Crystal; Space group; System; Functional; Remark; Result
Nb(110) with 0.8 F/nm² on the terrace; -; etch step *Nb + *F → NbF(g) (the Nb is an adatom, and takes F from the terrace), 1.23 nm² cell; r²SCAN+rVV10; "not checked against measurements; a higher saddle may lie on the way; the open-shell product is less sure"; max_(i<j) (E_j − E_i) along the reaction path, including desorption 5.36 eV
clean C54-TiSi₂(001) surface; -; "MoCl5 adsorbed on a full inhibitor layer of butylphosphonic acid (bound by BuPO3H2 → PC4H10O3* + H*; 3.8 per nm²), less one molecule per cell,, 1.57 nm² cell"; r²SCAN+rVV10; "not checked against measurements; includes a rearrangement of the surface; the adsorbed precursor is ionized, so this holds only at about one per cell; the slab has a lower form"; E_ads of the molecule (negative = bound) -2.39 eV
CH₂N adsorbed on the Ni/Si-terminated NiSi(111) surface; -; -; r²SCAN+rVV10//rev-vdW-DF2; the same calculation in rev-vdW-DF2 missed its lab check; formation energy E_f with respect to gaseous CH₄, NH₃ and H₂ 0.56 eV
wurtzite AlN with 33.3% La on the cation sublattice; -; (0001) film at +2% biaxial strain, one quasi-random Al32La16N48 cell, single domain; r²SCAN+rVV10; not checked against measurements; "elastic tensor component C11 177 GPa; elastic tensor component C12 99 GPa; elastic tensor component C13 98 GPa; elastic tensor component C33 228 GPa; elastic tensor component C44 49 GPa"
gas-phase ion-pair formation e⁻ + AlMe(OiPr) → Al(OiPr)⁺ + CH3⁻ + e⁻; -; -; B2GP-PLYP-D3(BJ)//ωB97X-D3(BJ); not checked against measurements; reaction threshold energy from thermochemistry at 0 K 9.84 eV
m-phase ZrO₂ (P21/c) with a tin content of 18.8% of all cations; -; stress-free, one quasi-random Zr26Sn6O64 cell; LDA; not checked against measurements; energy above the polar orthorhombic phase (Pca2_1) -24.5 meV per formula unit
orthorhombic TaSn₂; Fddd; r2SCAN structure, axes a < b < c; HSE06; -; "a-axis ρ₀λ figure of merit in the constant-mean-free-path approximation 19.1 ×10⁻¹⁶ Ω m²; b-axis ρ₀λ figure of merit in the constant-mean-free-path approximation 15.5 ×10⁻¹⁶ Ω m²; ρλ along the c axis at constant λ 23.7 ×10⁻¹⁶ Ω m²; ρλ (constant λ, from direction-averaged σ) 18.8 ×10⁻¹⁶ Ω m²"
low-cristobalite SiO₂(101) with 4.9 single silanol groups per square nanometre; -; "reaction O-Sn(NMe2)3* + NH2 → O-Sn(NMe2)2(NMeCH2)* + NH3 (hydrogen abstraction by a radical; following O-H* + Sn(NMe2)4 → O-Sn(NMe2)3* + HNMe2; the grafted Sn is bonded to one O of the surface), 1.63 nm² cell"; transition-state theory on RPBE//r²SCAN+rVV10; "not checked against measurements; a lower path may exist; depends on whether the radical takes a hydrogen bond"; "base-10 logarithm of the per-site rate (s⁻¹, per free site) of barrier crossing from the gas at 1 Torr and 100 °C 4.0; base-10 logarithm of the per-site rate (s⁻¹, per free site) of barrier crossing from the gas at 1 Torr and 200 °C 3.8; base-10 logarithm of the per-site rate (s⁻¹, per free site) of barrier crossing from the gas at 1 Torr and 300 °C 3.7; base-10 logarithm of the per-site rate (s⁻¹, per free site) of barrier crossing from the gas at 1 Torr and 400 °C 3.7"
gas-phase dissociative electron attachment e⁻ + ZrCl3(NHMe) → ZrCl2(NHMe)⁻ + Cl; -; -; B2GP-PLYP-D3(BJ)//ωB97X-D3(BJ); not checked against measurements; reaction threshold energy from thermochemistry at 0 K 4.19 eV
gas-phase reaction NbEt5 → NbHEt4 + C2H4; -; -; CCSD(T)//PBE0-D3(BJ); not checked against measurements; molar enthalpy of reaction, Δ_rH_m, at 298 K 99.9 kJ/mol
second transition state in the aqueous cleavage of the Si-Si bond of Si(OH)3-SiH3 (a cluster model of silicon) by OH⁻; -; "6 further explicit waters, etchant at 1 mol/L, associative path; at this point: Si-Si breaks"; ωB97M-V/SMD//B3LYP-D4; -; "Wiberg bond index of the Si–Si bond to the leaving group 0.44; q_IAO(central Si) 1.75 e; q_IAO(leaving Si) -0.13 e"
amorphous TiO2 with 4.1 OH per nm²; -; "reaction O-H* + HfCl4 → O-HfCl3* + HCl at a full inhibitor layer of trimethoxy(propyl)silane (bound by Si(nPr)(OMe)3 + H* → SiC5H13O2* + CH4O; 2.0 per nm²), less one molecule per cell,, 1.46 nm² cell"; r²SCAN+rVV10; "an unconfirmed saddle; one patch of a glass that a learned potential made"; "Bader charge on the reacting H atom in the transition state 0.49 e; Bader charge on the reacting Hf atom in the transition state 2.53 e; Bader charge on the reacting Cl atom in the transition state -0.55 e"
monoclinic gallium oxide; -; N–F defect pair (N_O–F_O), in its lowest form at each charge; r2SCAN; "its two charges lie on unlike sites or axes; not checked against measurements"; "donor level (+/0) above E_v 1.07 eV; pressure coefficient of the (+1/0) charge transition level with respect to the valence band edge 6 meV/GPa; pressure dependence of the (+1/0) level depth below E_C, d(E_C − E_T)/dP 39 meV/GPa"
a-HfO₂ with a surface OH coverage of 6.7 per nm²; -; "HfI4 adsorbed on a full inhibitor layer of ethanol (bound by EtOH + OH* → C2H5O* + H2O; 5.9 per nm²), less one molecule per cell,, 1.19 nm² cell"; transition-state theory on rev-vdW-DF2//r²SCAN+rVV10; "not checked against measurements; one patch of a glass that a learned potential made; with estimated vibrations"; "Arrhenius activation energy for molecular desorption (250 °C) 0.56 eV; log10 of the rate constant for non-dissociative desorption in s⁻¹ at 150 °C 11.0; log10 of the rate constant for non-dissociative desorption in s⁻¹ at 250 °C 12.4"
gaseous TiCl3(OCH2CF3)⁻; -; doublet, anion of: trichloro(2,2,2-trifluoroethoxo)titanium; ωB97X-D3(BJ); -; largest ∠Cl–Ti–O 120 °
non-polar Pbcn phase of HfO₂ with 3.12% of the cations replaced by Be and 1.56% of the O sites vacant for charge compensation; -; stress-free, one quasi-random Hf31BeO63 cell; PBEsol; not checked against measurements; theoretical band gap E_g (counting any defect levels) 4.25 eV
planar-constrained hexagonal h-GaN with 50% of the cations replaced by Er; -; stress-free, one quasi-random Ga24Er24N48 cell; r²SCAN+rVV10; -; "effective coordination number (ECN) of Ga 3.6; mean interatomic distance from Ga to its bonded neighbors 1.995 Å; effective coordination number (ECN) of Er 4.7; mean interatomic distance from Er to its bonded neighbors 2.270 Å; effective coordination number (ECN) of N 3.7; mean interatomic distance from N to its bonded neighbors 2.103 Å"
initially bare TiN(100), after adsorbing 5.6 F per nm²; -; 0.71 nm² cell; rev-vdW-DF2//r²SCAN+rVV10; -; "WF 5.94 eV; work function shift with respect to the unmodified surface 2.75 eV"
a 6-atom Rh cluster on Cu(111); -; lowest form found, unreacted with the surface; r²SCAN+rVV10; "this method missed its lab check; the program warned about an electronic state"; E_detach (one atom to an isolated adatom) 1.75 eV
the reactant complex of the gas-phase protolysis Cu(iPr-amd) + CH3OH → Cu(CH3O) + HiPr-amd; -; "singlet; HiPr-amd: N,N'-diisopropylacetamidine, iPr-amd: N,N'-diisopropylacetamidinate"; r²SCAN-D4//ωB97X-D3(BJ); not checked against measurements; enthalpy minus the summed enthalpies of the isolated reactants, all at 298 K -105.5 kJ/mol
zinc-blende SiGe; F-43m; Zn migration by the interstitial mechanism, an ordered alloy, path: the lowest for long-range travel, charge 0; HSE06; not checked against measurements; "lowest principal value of the elastic dipole difference, saddle point minus orientation-averaged ground state (positive = expansive) -8.8 eV; middle principal value of the elastic dipole difference between the transition state and the orientational average of the ground state, positive for expansion 6.2 eV; largest eigenvalue of ΔP_ij = P_ij(saddle) − ⟨P_ij(ground state)⟩ averaged over orientations (positive for lattice expansion) 6.2 eV"
cubic CdPd₃O₄; Pm3̄n; r2SCAN structure; LAK + Boltzmann transport with a constant mean free path; "the same calculation in r2SCAN missed its lab check; it has a gap, or nearly one, in some functional, so may be no metal; the mean Hall coefficient's sign depends on the scattering that is assumed"; 295 K ordinary Hall coeff. (low field, − for electrons, + for holes) 16.2 ×10⁻¹⁰ m³/C
tmeda adsorbed on Co(0001); -; tmeda: tetramethylethylenediamine; rev-vdW-DF2; -; "minimum bond length from adsorbed-species nitrogen to surface cobalt 2.28 Å; d_max(C-N) within the adsorbate 1.49 Å; C–C bond distance in the adsorbate 1.53 Å"
2H-WS2; P63/mmc; interstitial H; DD-RSH-CAM; not checked against measurements; "highest stable charge q 1 e; lowest stable charge state q -1 e"